{"formula": "WMg3O6", "sg": "P21/c, no. 14", "xc": "DFT (r2SCAN)", "theoretical density [g/cc]": 5.74, "ΔE vs. competing phases [meV/atom]": 62, "crystal binding energy relative to isolated atoms [eV atom⁻¹]": 5.73}
{"formula": "Mg5GaSn", "sg": "C2/m", "xc": "DFT (r2SCAN)", "theoretical density [g/cc]": 3.41, "ΔE vs. competing phases [meV/atom]": 29, "crystal binding energy relative to isolated atoms [eV atom⁻¹]": 2.25, "electronic DOS g(EF) [per eV per atom]": 0.22}